Crystal & Symmetry & Functional & ΔE$_f$ [eV per atom] \\
\hline
CdZn2S2Se & Imm2 & PET-OMat-S (machine-learned potential) & -0.72 \\